Calculated properties

| Formula | Space group | Case | Functional | Remark | Result | measured |
|---|---|---|---|---|---|---|
| Zr4PdAu | P4/mmm | - | BEEF-vdW | - | elastic constant C33 133.2 GPa; elastic constant C44 68.87 GPa; Poisson's ratio (Hill average) 0.332; longitudinal speed of sound in a polycrystal 4.490 km/s; transverse speed of sound in a polycrystal 2.251 km/s; elastic Debye temperature 272.5 K | - |
| Y₂FeZnC | #123 | - | DFT-PBEsol | - | elastic constant C33 359.2 GPa; elastic constant C44 48.99 GPa; Poisson's ratio (Hill average) 0.256; longitudinal speed of sound in a polycrystal 5.870 km/s; transverse speed of sound in a polycrystal 3.361 km/s; elastic Debye temperature 429.2 K | - |
| CsCaScF₆ | #174 | - | DFT (LDA) | - | elastic constant C33 190.8 GPa; elastic constant C44 48.66 GPa; Poisson's ratio (Hill average) 0.341; longitudinal speed of sound in a polycrystal 5.486 km/s; transverse speed of sound in a polycrystal 2.695 km/s; elastic Debye temperature 384.5 K | - |
| ZnPtH6 | R-3 | - | DFT-PBEsol | - | elastic constant C33 100.9 GPa; elastic constant C44 18.07 GPa; Poisson's ratio (Hill average) 0.232; longitudinal speed of sound in a polycrystal 3.035 km/s; transverse speed of sound in a polycrystal 1.793 km/s; elastic Debye temperature 293.7 K | - |
| Ti₃TaGa₂C₂ | #156 | - | DFT-PBEsol | - | elastic constant C33 286.0 GPa; elastic constant C44 124.7 GPa; Poisson's ratio (Hill average) 0.208; longitudinal speed of sound in a polycrystal 6.592 km/s; transverse speed of sound in a polycrystal 4.001 km/s; elastic Debye temperature 553.2 K | - |
| BaAuIn₃ | #107 | - | DFT-PBEsol | - | elastic constant C33 78.81 GPa; elastic constant C44 27.60 GPa; Drude plasma energy (mean over directions) 5.178 eV; Drude plasma energy (in the basal plane) 5.427 eV; Drude plasma energy (along c) 4.639 eV; resistivity times mean free path, ρλ (mean over directions) 15.46 10⁻¹⁶ Ω m² | - |
| CaPtN | #131 | - | DFT-PBEsol | - | elastic constant C33 118.3 GPa; elastic constant C44 34.41 GPa; Poisson's ratio (Hill average) 0.307; longitudinal speed of sound in a polycrystal 4.735 km/s; transverse speed of sound in a polycrystal 2.500 km/s; elastic Debye temperature 327.4 K | - |
| Sc₂IrNi₃ | #166 | - | DFT-PBEsol | - | elastic constant C33 307.9 GPa; elastic constant C44 72.02 GPa; Drude plasma energy (mean over directions) 3.791 eV; Drude plasma energy (in the basal plane) 3.784 eV; Drude plasma energy (along c) 3.803 eV; resistivity times mean free path, ρλ (mean over directions) 9.949 10⁻¹⁶ Ω m² | - |
| SrCaHg2Sn2 | P3m1 | - | HSE12s | - | elastic constant C33 53.14 GPa; elastic constant C44 36.31 GPa; Poisson's ratio (Hill average) 0.226; longitudinal speed of sound in a polycrystal 3.277 km/s; transverse speed of sound in a polycrystal 1.950 km/s; elastic Debye temperature 211.9 K | - |
| chalcopyrite CuGaSe₂ | - | under 2 GPa | DFT-PBEsol | - | elastic constant C33 104.5 GPa; elastic constant C44 42.32 GPa; Poisson's ratio (Hill average) 0.330; longitudinal speed of sound in a polycrystal 4.581 km/s; transverse speed of sound in a polycrystal 2.307 km/s; elastic Debye temperature 279.3 K | CuGaSe2 (chalcopyrite, I-42d) at ambient pressure: Debye temperature 280 K |
| HfNb₃Si₂C₆ | #156 | - | DFT-PBEsol | - | elastic constant C33 326.8 GPa; elastic constant C44 37.17 GPa; Poisson's ratio (Hill average) 0.346; longitudinal speed of sound in a polycrystal 6.712 km/s; transverse speed of sound in a polycrystal 3.254 km/s; elastic Debye temperature 463.1 K | - |
| SrAuP | #187 | - | DFT-PBEsol | - | elastic constant C33 89.14 GPa; elastic constant C44 34.26 GPa; Poisson's ratio (Hill average) 0.267; longitudinal speed of sound in a polycrystal 4.027 km/s; transverse speed of sound in a polycrystal 2.271 km/s; elastic Debye temperature 266.5 K | - |
| Mg2ScZn6 | P6/mmm | - | DFT-PBEsol | - | elastic constant C33 98.32 GPa; elastic constant C44 27.75 GPa; Poisson's ratio (Hill average) 0.287; longitudinal speed of sound in a polycrystal 4.689 km/s; transverse speed of sound in a polycrystal 2.564 km/s; elastic Debye temperature 335.0 K | - |
| Na2MgSiTe4 | I-4 | - | DFT-r2SCAN | doubtful: it relaxed to a cell whose proportions differ from the given one's by over 8% | elastic constant C33 17.16 GPa; elastic constant C44 11.11 GPa; Poisson's ratio (Hill average) 0.383; longitudinal speed of sound in a polycrystal 2.708 km/s; transverse speed of sound in a polycrystal 1.180 km/s; elastic Debye temperature 121.9 K | - |
| InC₃O₆H₃ | #160 | - | DFT-PBEsol | - | elastic constant C33 105.7 GPa; elastic constant C44 19.75 GPa; Poisson's ratio (Hill average) 0.379; longitudinal speed of sound in a polycrystal 5.756 km/s; transverse speed of sound in a polycrystal 2.541 km/s; elastic Debye temperature 412.3 K | - |
| Ni₂Cd₃ | #164 | - | DFT-PBEsol | - | elastic constant C33 185.2 GPa; elastic constant C44 28.54 GPa; Poisson's ratio (Hill average) 0.380; longitudinal speed of sound in a polycrystal 3.916 km/s; transverse speed of sound in a polycrystal 1.722 km/s; elastic Debye temperature 225.8 K | - |
| Mg₂Zn₃Al | #166 | - | DFT-PBEsol | - | elastic constant C33 105.7 GPa; elastic constant C44 21.04 GPa; Drude plasma energy (mean over directions) 7.048 eV; Drude plasma energy (in the basal plane) 6.920 eV; Drude plasma energy (along c) 7.296 eV; resistivity times mean free path, ρλ (mean over directions) 10.11 10⁻¹⁶ Ω m² | - |
| Ti₄Si₂CN | #164 | - | DFT-PBEsol | - | elastic constant C33 352.7 GPa; elastic constant C44 162.2 GPa; Poisson's ratio (Hill average) 0.223; longitudinal speed of sound in a polycrystal 8.763 km/s; transverse speed of sound in a polycrystal 5.230 km/s; elastic Debye temperature 746.5 K | - |
| ordered Mo₀.₃₇₅W₀.₆₂₅ | #119 | - | DFT-PBEsol | - | elastic constant C33 537.3 GPa; elastic constant C44 136.2 GPa; Poisson's ratio (Hill average) 0.293; longitudinal speed of sound in a polycrystal 5.599 km/s; transverse speed of sound in a polycrystal 3.027 km/s; elastic Debye temperature 402.9 K | - |
| ScRuGa₅ | #123 | - | DFT-HSE06 | - | elastic constant C33 161.6 GPa; elastic constant C44 62.42 GPa; Poisson's ratio (Hill average) 0.293; longitudinal speed of sound in a polycrystal 4.921 km/s; transverse speed of sound in a polycrystal 2.662 km/s; elastic Debye temperature 344.2 K | - |
| MgNi₂B₂ | #139 | - | DFT-PBEsol | - | elastic constant C33 332.1 GPa; elastic constant C44 97.27 GPa; Drude plasma energy (mean over directions) 5.410 eV; Drude plasma energy (in the basal plane) 5.191 eV; Drude plasma energy (along c) 5.825 eV; resistivity times mean free path, ρλ (mean over directions) 7.802 10⁻¹⁶ Ω m² | - |
| V2Ru3Zn | P4/mmm | - | DFT-PBEsol | - | elastic constant C33 350.0 GPa; elastic constant C44 111.1 GPa; Poisson's ratio (Hill average) 0.307; longitudinal speed of sound in a polycrystal 6.269 km/s; transverse speed of sound in a polycrystal 3.308 km/s; elastic Debye temperature 466.6 K | - |
| CoPdSi₄ | #166 | - | DFT-PBEsol | - | elastic constant C33 242.0 GPa; elastic constant C44 50.20 GPa; Drude plasma energy (mean over directions) 4.971 eV; Drude plasma energy (in the basal plane) 5.216 eV; Drude plasma energy (along c) 4.440 eV; resistivity times mean free path, ρλ (mean over directions) 17.64 10⁻¹⁶ Ω m² | - |
| Zr3Ga | P63/mmc | - | DFT-HSE06 | - | elastic constant C33 201.9 GPa; elastic constant C44 59.88 GPa; Poisson's ratio (Hill average) 0.291; longitudinal speed of sound in a polycrystal 4.989 km/s; transverse speed of sound in a polycrystal 2.708 km/s; elastic Debye temperature 327.8 K | - |
| Ta₂V₃Co | #166 | - | DFT-PBEsol | - | elastic constant C33 379.7 GPa; elastic constant C44 88.54 GPa; Poisson's ratio (Hill average) 0.326; longitudinal speed of sound in a polycrystal 5.522 km/s; transverse speed of sound in a polycrystal 2.809 km/s; elastic Debye temperature 388.6 K | - |
| W₄CuGa | #97 | - | DFT-HSE06 | - | elastic constant C33 420.5 GPa; elastic constant C44 102.4 GPa; Poisson's ratio (Hill average) 0.359; longitudinal speed of sound in a polycrystal 4.833 km/s; transverse speed of sound in a polycrystal 2.268 km/s; elastic Debye temperature 309.6 K | - |
| W2Ni | I4/mcm | - | DFT-HSE06 | - | elastic constant C33 514.7 GPa; elastic constant C44 177.5 GPa; Poisson's ratio (Hill average) 0.295; longitudinal speed of sound in a polycrystal 5.542 km/s; transverse speed of sound in a polycrystal 2.990 km/s; elastic Debye temperature 413.1 K | - |
| Y₂NiAuC | #123 | - | DFT-PBEsol | - | elastic constant C33 298.4 GPa; elastic constant C44 40.64 GPa; Drude plasma energy (mean over directions) 4.543 eV; Drude plasma energy (in the basal plane) 3.966 eV; Drude plasma energy (along c) 5.520 eV; resistivity times mean free path, ρλ (mean over directions) 11.49 10⁻¹⁶ Ω m² | - |
| HfZrTi₂As₂ | #107 | - | DFT-PBEsol | - | elastic constant C33 283.3 GPa; elastic constant C44 72.87 GPa; Poisson's ratio (Hill average) 0.280; longitudinal speed of sound in a polycrystal 5.524 km/s; transverse speed of sound in a polycrystal 3.054 km/s; elastic Debye temperature 393.9 K | - |
| YSc₃C₂S₂ | #156 | - | DFT-PBEsol | - | elastic constant C33 268.3 GPa; elastic constant C44 91.87 GPa; Poisson's ratio (Hill average) 0.216; longitudinal speed of sound in a polycrystal 7.763 km/s; transverse speed of sound in a polycrystal 4.675 km/s; elastic Debye temperature 613.5 K | - |
| CaYCu2Ge2 | P-3m1 | - | DFT-PBEsol | - | elastic constant C33 74.20 GPa; elastic constant C44 48.79 GPa; Poisson's ratio (Hill average) 0.241; longitudinal speed of sound in a polycrystal 4.843 km/s; transverse speed of sound in a polycrystal 2.828 km/s; elastic Debye temperature 350.0 K | - |
| BaMg₂As₂ | #139 | - | DFT-PBEsol | - | elastic constant C33 68.37 GPa; elastic constant C44 14.40 GPa; Poisson's ratio (Hill average) 0.273; longitudinal speed of sound in a polycrystal 4.139 km/s; transverse speed of sound in a polycrystal 2.312 km/s; elastic Debye temperature 261.8 K | - |